1. β-Si₃N₄(0001) terminated with 6.0 NH₂ and 6.0 NH groups per nm², reaction N-H* + Al(iBu)3 → N-Al(iBu)2* + isobutane (first ligand exchange), 1.50 nm² cell: HSE06-D3(BJ)//r2SCAN+rVV10 with a ωB97M-V cluster correction (remark: r2SCAN+rVV10 missed its lab check on barriers) intrinsic activation energy (adsorbed state to transition state) 1.49 eV, E(TS) − E(separated reactants) -0.36 eV, backward activation energy from the adsorbed product complex 1.61 eV, effective barrier with desorption included (largest climb from any state to a later one along the reaction path) 1.49 eV
2. GaN, Mn at the Ga position complexed with Mg at the Ga position, charge -1, spin 2, about Cs symmetry, nucleus: Ga with 4 N at 1.95 to 1.96 Å, 3.17 Å from the atom with the most spin, mean of 2 alike: r2SCAN on HSE06 geometries (remark: the isotropic part lacks core polarization; in a test radical the isotropic part was over 25% off the all-electron value) isotropic hf interaction constant a of ⁶⁹Ga 11.1 MHz, ⁶⁹Ga anisotropic hyperfine parameter b (A∥ = a + 2b) 0.64 MHz
3. Ru(101̄0) with O at the transition state for inward diffusion, the most weakly bound atom of an adsorbed layer of 4.3 O atoms/nm² (3 per cell), with the others left on the surface, between its most stable site on the surface and that up to 2.15 Å deep: rev-vdW-DF2 (remark: the saddle leads to a state with another adatom moved) O z-coordinate relative to the top atoms of the clean slab (positive towards vacuum) -0.55 angstrom, distance between O and the closest Ru atom 1.98 angstrom, distance from O to its nearest O neighbor in the adlayer 2.47 angstrom, AIM atomic charge q_O -0.89 e
4. ferroelectric LiNbO₃, Bi at the Nb position: r2SCAN with HSE06 band edges (remark: a further charge may be stable) highest stable charge state 0.00 e, lowest stable defect charge state -2 e
5. LaCl3(10-10), ligand transfer Cl* + Hhfac → hfac* + HCl, which hands hfac to a top La atom (originally bonded to 8 Cl), 1.96 nm² cell: r2SCAN+rVV10 difference in zero-point energy between the transition state and the adsorbed state (TS minus adsorbed) -0.11 eV, ZPE(TS) − ZPE(separated reactants) -0.09 eV, zero-point energy contribution to the adsorption energy prior to reaction 0.03 eV, ZPE correction to the reaction energy (separated reactants → separated products) -0.13 eV
6. gas-phase protolytic ligand exchange between TaBr₅ and (CH₃)₂NNH₂ forming Ta(CH₃N(CH₃)NH)Br₄ and HBr: ωB97X-D3(BJ) r(Ta–N) for the bond formed in the first product 1.92 angstrom, MBO of the newly formed Ta–N bond in product 1 1.71, charge on Ta in the first product from Hirshfeld population analysis 0.53 e, H-Br distance (new bond, second product) 1.42 angstrom, second-product Mayer bond order for the newly created H–Br bond 0.99
7. baddeleyite-type HfO₂, In at the Hf position complexed with In at the Hf position, charge -1, spin 1/2, about C1 symmetry, nucleus: O with 3 Hf at 2.04 to 2.15 Å, 2.74 Å from the atom with the most spin: HSE06 hybrid DFT (remark: this charge is never the stable one) isotropic ¹⁷O hyperfine constant A_iso -9.79 MHz, A_dip(¹⁷O) (A∥ = A_iso + 2A_dip) -8.86 MHz, oxygen-17 quadrupole coupling constant (QCC) -1.22 MHz, EFG asymmetry parameter η 0.71, net unpaired spin inside the atomic Voronoi polyhedron 0.050 electrons, s contribution to the site's PAW-sphere spin magnetisation 0.002 electrons
8. In₂SeTe₂ quintuple layer of α-In₂Se₃ type (Te-In-Se-In-Te from the top), relaxed from a polar start, fourfold metal below and sixfold above: DFT-LDA (remark: not checked against measurements) calculated E_gap 0.85 eV